Formula & Space group & System & Method & Remark & Result \\
\hline
Sc$_{3}$In$_{3}$AlN$_{7}$ & Cm & +2% isotropic strain within the (001) plane & PBE & doubtful & electron band mass 0.19 m0 \\
BaPbZr$_{2}$O$_{6}$ & Pmm2 & - & PET-OMat-S (machine-learned potential) & - & mean atomic volume 15.1 Å3/atom \\
InGa$_{2}$AlSb$_{4}$ & P1 & P1 chemical order, 80% hetero-pairs & PET-OMat-S (machine-learned potential) & - & mean atomic volume 31.6 Å3/atom \\
WMoO6 & - & sheet, +4.5% biaxial strain in its plane & PBE & doubtful & conduction band minimum below the vacuum level 6.98 eV \\
Ni$_{3}$SiO$_{5}$ & P4/nmm & - & PBE+U & - & calculated band gap on the k-point mesh, which may exceed the true gap (0 if below 0.1 eV) 2.62 eV \\
SnGeSi2O8 & C2 & -0.8% uniaxial strain along [100] & HSE06@PBE & - & calculated energy band gap 5.34 eV \\
ZrGeO$_{4}$ & Cmmm & - & HSE03 & - & calculated minimum vertical band gap 2.824 eV \\
GeSi$_{2}$ & P$\bar{3}$m1 & +3.6% isotropic strain within the (0001) plane & PBEsol & - & strain-induced change in total energy 31.73 meV atom⁻¹; half-trace of the in-plane stress tensor (compression negative) 6.371 GPa \\
YScGaN$_{3}$ & P3m1 & (0001) plane strained biaxially by -3%, remaining dimensions unchanged & PBE & - & static dielectric constant 43.6 \\
ThPt & Cmcm & - & r2SCAN & - & B$_{0}$ 130 GPa \\
HSnPSe3 & - & sheet & LAK & - & conduction band minimum below the vacuum level 3.74 eV \\
Pb$_{2}$ZrTiO$_{6}$ & P4mm & +1.5% [100] uniaxial strain & GW (G0W0@PBEsol) & - & calculated minimum vertical band gap 3.245 eV \\